Simulation summary

According to ωB97X-D3(BJ), the gas-phase reaction MoOCl4 + Si(OH)(OSiH3)3 → Mo(OSi(OSiH3)3)(OH)Cl4 (second reactant: a molecular model of a lone silanol; surface modeled: silica) has a Mo Hirshfeld charge (first reactant) of 0.82 e, a separation between the H and O atoms of the second reactant's reacting bond of 0.96 Å and a Mayer bond index for the H-O bond that reacts in the second reactant of 0.93.
At the ωB97X-D3(BJ) level, MoO2Cl2 + Si2H6 → Mo(SiH3O)2Cl2 (addition, gas phase) shows a Mo Hirshfeld charge (first reactant) of 0.89 e, a bond length r(Si–Si) for the reacting bond of reactant 2 of 2.33 Å, a Mayer bond order of the reacting Si–Si bond in the second reactant of 0.95 and a Hirshfeld atomic charge of Si at the reaction center in reactant 2 of 0.2 e.
At the ωB97X-D3(BJ) level, the gas-phase addition MoO2Br2 + CH3OH → MoO(CH3O)(OH)Br2 shows a Mo Hirshfeld charge (first reactant) of 0.83 e, a separation between the H and O atoms of the second reactant's reacting bond of 0.96 Å and a Mayer bond index for the H-O bond that reacts in the second reactant of 0.98.
According to ωB97X-D3(BJ), MoOCl3 + SiH4 → Mo(SiH3)(OH)Cl3 (addition, gas phase) has a Mo Hirshfeld charge (first reactant) of 0.76 e, a separation between the H and Si atoms of the second reactant's reacting bond of 1.48 Å and a Mayer bond index for the H-Si bond that reacts in the second reactant of 0.96.
At the ωB97X-D3(BJ) level, the gas-phase reaction MoOCl4 + B(OH)(OSiH3)2 → Mo(OB(OSiH3)2)(OH)Cl4 (second reactant: a molecular model of boron's hydroxyl; surface modeled: silica) shows a Mo Hirshfeld charge (first reactant) of 0.82 e, a separation between the H and O atoms of the second reactant's reacting bond of 0.96 Å and a Mayer bond index for the H-O bond that reacts in the second reactant of 0.91.
At the ωB97X-V level, the gas-phase oxidative addition MoCp(CO)(NO) + SiH4 → MoH(SiH3)Cp(CO)(NO) shows a Mo Hirshfeld charge (first reactant) of 0.43 e.
According to ωB97X-D3(BJ), the gas-phase reaction Mo(cyclo[CH2CHCHCHCHCHCH])(CO)2 + Si(OH)(NH2)3 → MoH(cyclo[CH2CHCHCHCHCHCH])(OSi(NH2)3)(CO)2 (second reactant: a molecular model of a silanol on nitride; surface modeled: silicon nitride) has a Mo Hirshfeld charge (first reactant) of 0.37 e, a separation between the H and O atoms of the second reactant's reacting bond of 0.96 Å and a Mayer bond index for the H-O bond that reacts in the second reactant of 0.94.
At the ωB97X-D3(BJ) level, MoOCl4 + BCl3 → Mo(BCl2O)Cl5 (addition, gas phase) shows a Mo Hirshfeld charge (first reactant) of 0.82 e, a separation between the B and Cl atoms of the second reactant's reacting bond of 1.74 Å, a Mayer bond index for the B-Cl bond that reacts in the second reactant of 1.33 and a Hirshfeld partial charge on the B atom of the second reactant of 0.16 e.